First-principles data

Task: estimate the HSE06 + SOC result for electrons in 6H-CdI2 in P3m1.
Answer: Seebeck coefficient S at T = 600 K and doping concentration 1e+18 cm⁻³ -606 μV K⁻¹, Seebeck coefficient S at T = 600 K and doping concentration 1e+19 cm⁻³ -409 μV K⁻¹, Seebeck coefficient S at T = 600 K and doping concentration 1e+20 cm⁻³ -218 μV K⁻¹ and Seebeck coefficient S at T = 600 K and doping concentration 1e+21 cm⁻³ -80 μV K⁻¹

Q: What does HSE06 + SOC give for free carriers (electrons) in octalithium silicate in No. 185?
A: The Seebeck coefficient S at T = 600 K and doping concentration 1e+21 cm⁻³ is -41 μV K⁻¹.

Q: What does HSE06 + SOC give for mobile holes (h⁺) in Mg2InSbN4 in No. 31?
A: The Seebeck coefficient S at T = 600 K and doping concentration 1e+18 cm⁻³ is 712 μV K⁻¹, the Seebeck coefficient S at T = 600 K and doping concentration 1e+19 cm⁻³ is 515 μV K⁻¹, the Seebeck coefficient S at T = 600 K and doping concentration 1e+20 cm⁻³ is 324 μV K⁻¹ and the Seebeck coefficient S at T = 600 K and doping concentration 1e+21 cm⁻³ is 164 μV K⁻¹.

Task: estimate the HSE06 + SOC result for electrons in ReP3 in Pnma.
Answer: Seebeck coefficient S at T = 600 K and doping concentration 1e+18 cm⁻³ -244 μV K⁻¹, Seebeck coefficient S at T = 600 K and doping concentration 1e+19 cm⁻³ -378 μV K⁻¹, Seebeck coefficient S at T = 600 K and doping concentration 1e+20 cm⁻³ -223 μV K⁻¹ and Seebeck coefficient S at T = 600 K and doping concentration 1e+21 cm⁻³ -121 μV K⁻¹

Task: estimate the HSE06 + SOC result for mobile holes (h⁺) in Sc2GeO5 in No. 15.
Answer: Seebeck coefficient S at T = 600 K and doping concentration 1e+21 cm⁻³ 119 μV K⁻¹

Task: estimate the HSE06 + SOC result for mobile holes (h⁺) in lutetium niobate in No. 12 (remark: The holes are so heavy that they may hop rather than move in bands, which the calculation assumes).
Answer: Seebeck coefficient S at T = 600 K and doping concentration 1e+18 cm⁻³ 875 μV K⁻¹, Seebeck coefficient S at T = 600 K and doping concentration 1e+19 cm⁻³ 676 μV K⁻¹, Seebeck coefficient S at T = 600 K and doping concentration 1e+20 cm⁻³ 478 μV K⁻¹ and Seebeck coefficient S at T = 600 K and doping concentration 1e+21 cm⁻³ 278 μV K⁻¹

Q: What does HSE06 + SOC give for mobile holes (h⁺) in LaTeCl in No. 129?
A: The Seebeck coefficient S at T = 600 K and doping concentration 1e+18 cm⁻³ is 572 μV K⁻¹, the Seebeck coefficient S at T = 600 K and doping concentration 1e+19 cm⁻³ is 376 μV K⁻¹, the Seebeck coefficient S at T = 600 K and doping concentration 1e+20 cm⁻³ is 193 μV K⁻¹ and the Seebeck coefficient S at T = 600 K and doping concentration 1e+21 cm⁻³ is 54 μV K⁻¹.

Task: estimate the r2SCAN + SOC result for mobile holes (h⁺) in magnesium ultraphosphate in No. 14 (remark: The holes are so heavy that they may hop rather than move in bands, which the calculation assumes).
Answer: Seebeck coefficient S at T = 600 K and doping concentration 1e+18 cm⁻³ 778 μV K⁻¹, Seebeck coefficient S at T = 600 K and doping concentration 1e+19 cm⁻³ 579 μV K⁻¹, Seebeck coefficient S at T = 600 K and doping concentration 1e+20 cm⁻³ 380 μV K⁻¹ and Seebeck coefficient S at T = 600 K and doping concentration 1e+21 cm⁻³ 176 μV K⁻¹

Q: What does HSE06 + SOC give for mobile holes (h⁺) in yttrium bismuth magnesium oxide YBiMg2O6 in No. 146 (remark: The holes are so heavy that they may hop rather than move in bands, which the calculation assumes)?
A: The Seebeck coefficient S at T = 600 K and doping concentration 1e+18 cm⁻³ is 901 μV K⁻¹, the Seebeck coefficient S at T = 600 K and doping concentration 1e+19 cm⁻³ is 702 μV K⁻¹, the Seebeck coefficient S at T = 600 K and doping concentration 1e+20 cm⁻³ is 504 μV K⁻¹ and the Seebeck coefficient S at T = 600 K and doping concentration 1e+21 cm⁻³ is 306 μV K⁻¹.

Q: What does HSE06 + SOC give for free carriers (electrons) in Ba3Ir(CN)3 in No. 176?
A: The Seebeck coefficient S at T = 600 K and doping concentration 1e+21 cm⁻³ is -45 μV K⁻¹.

Task: estimate the r2SCAN + SOC result for holes in Rb2Au3Tl in Pmma (remark: The undoped crystal's own electrons and holes change the coefficient by 10 μV/K or more up to 10²⁰ per cm³ at 300 K, up to 10²⁰ at 600 K and up to 10²¹ at 900 K, and the second set's often at heavier doping and lower temperature too. Those values, of which some even have their sign reversed, hang on the overlap, and on giving electrons and holes the same relaxation time. r2SCAN can close a real gap. HSE06 gives these bands no gap).
Answer: Seebeck coefficient S at T = 600 K and doping concentration 1e+18 cm⁻³ -5 μV K⁻¹